Simulation summary

1. tetragonal Sc$_{4}$RuAg$_{3}$ (P4/mmm, #123), (110)-oriented surface, film thickness 4.6 Å: DFT (r2SCAN) mean density of states in a window of roughly ±0.2 eV centred on E$_{F}$ 0.859 states/eV per atom
2. trigonal VSiC$_{2}$ (P3m1, #156), neutral interstitial vanadium, periodic cell with 48 atoms: DFT-LDA mean density of states in a window of roughly ±0.4 eV centred on E$_{F}$ 0.467 states/eV per atom
3. rhombohedral MgLa$_{2}$SnO$_{6}$ (R$\bar{3}$, #148): hybrid DFT (HSE06) formation energy per atom -2.94 eV per atom
4. tetragonal YRh$_{4}$Ge$_{2}$ (P4$_{2}$/mnm, #136), (001)-oriented surface, film thickness 3.8 Å: DFT (r2SCAN) theoretical VBM–CBM gap 0.00 eV
5. Hf4NiAl (I422), neutral Hf-on-Ni antisite, 24-atom cell, from the pure elements: DFT-LDA (remark: doubtful: it includes the strain energy of another functional's geometry) formation energy E$_{f}$ 1.25 eV
6. orthorhombic SrFe$_{2}$NAs (Cmcm, #63), (100)-oriented surface, film thickness 5.8 Å: HSE12s theoretical VBM–CBM gap 0.00 eV
7. rhombohedral CaNiO$_{3}$ (R$\bar{3}$c, #167), (11$\bar{2}$0)-oriented surface, film thickness 10.6 Å: PET-OMAD-S (machine-learned potential) E$_{surf}$ 0.97 J m-2
8. triclinic Sn$_{3}$Ge$_{3}$STe$_{5}$ (P1, #1), neutral interstitial S, periodic cell with 24 atoms: M06-SX theoretical maximum bandgap in the neighbourhood of the Fermi energy 0.329 eV, theoretical energy separation between the highest filled and lowest empty states 0.329 eV